DFT results

| compound | case | theory | remark | E_seg relative to a substitutional site in bulk Mo (negative if bound) [eV] |
|---|---|---|---|---|
| Ta-doped Σ11 (332)[1-10] symmetric tilt grain boundary in bcc Mo | solute swapped for a Mo atom 3.8 Å from the plane of the boundary, one per 0.93 nm² of boundary area | r2SCAN | this method missed its lab check | 0.05 |